First-principles data

* VS2 (space group R3m): HSE calculated least direct gap 0.93 eV
* TiNbF₆ (space group I4/mmm): HSE calculated least direct gap 2.14 eV